bare Ni(110) slab, recoil ejection of Ni from the surface, kick along the outward normal to the Ni atom, which has 7 Ni-Ni bonds to the surface and is outermost, 0.68 nm² cell at 0 K, one trajectory after a recoil of 5.728 eV by r2SCAN molecular dynamics -> out-of-plane kinetic energy of the nickel atom at 143.95 fs 0.50 eV